Computed values

Within HSE06-D3(BJ)//r2SCAN+rVV10, the ligand transfer F* + AlCl2(CH3) → Cl* + AlFCl(CH3), which hands Cl to a top Zr atom (originally bonded to 5 F and 3 O) on fluorinated monoclinic ZrO2(-111), with 18.0 F per nm² (1.33 nm² cell) (remark: not checked against measurements; the starting site has a lower form; the surface is metastable, as it has a lower form) is found to have an energy of the most strongly bound state found relative to the separated reactants of -1.89 eV and a reaction energy from the most strongly bound state found to the separated products of 2.00 eV.
A B atom (in BHO; bonded to O, and to 2 O of the surface) of the adsorbed product of the step O-H* + O-B(OH)2* → (O)2B(OH)* + H2O (earlier: BCl3 binds at O-H and loses Cl as HCl, then H2O replaces the grafted group's Cl with OH, releasing HCl (twice)) on amorphous SiO$_2$ with 4.1 OH groups/nm² (θ = 0.69 nm⁻²) was studied in r2SCAN ΔSCF on r2SCAN+rVV10 geometries (remark: not checked against measurements; one small patch, and a learned potential made the glass; the surface is metastable, as it has a lower form; the product may have lower forms), where its E$_B$(B 1s) − E$_B$(B 1s of B bonded to 3 Cl in gas-phase BCl$_3$) equals -0.79 eV, its initial-state component of the B 1s binding energy shift with respect to B coordinated by 3 Cl atoms in gaseous BCl$_3$ equals -1.09 eV and its core-hole screening part of the B 1s CLS relative to B coordinated to 3 Cl in an isolated BCl$_3$ molecule equals 0.30 eV.
Within LC-ωPBE-D3(BJ)/SMD//B3LYP-D4 with no outer waters, the aqueous conversion of [Sn(C2H8NO)2(OH)2]²⁺ (distorted seesaw, singlet, ligand bound by 2 alcohol OH, protonated at amine N ×2 and coordinated alcohol O ×2) to [Sn(C2H7NO)2]²⁺ (seesaw, singlet, ligand bound by 2 alcohol OH and 2 amine N, protonated at coordinated alcohol O ×2) (balanced by liquid water; ligand, in any protonation state: ethanolamine) (remark: not checked against measurements) is found to have a standard free energy change ΔG° at 25 °C of -12.2 kJ mol⁻¹.
Within RPBE, AlAs (space group F-43m) (in biaxial tension in (110), equal strains in the plane, free along its normal) is found to have a mean in-plane true stress σ$_∥$ (biaxial ε = 12%) of 10.7 GPa, a mean in-plane true stress σ$_∥$ (biaxial ε = 14%) of 11.3 GPa, a mean in-plane true stress σ$_∥$ (biaxial ε = 16%) of 11.5 GPa, a mean in-plane true stress σ$_∥$ (biaxial ε = 18%) of 11.5 GPa and a mean in-plane true stress σ$_∥$ (biaxial ε = 20%) of 11.2 GPa.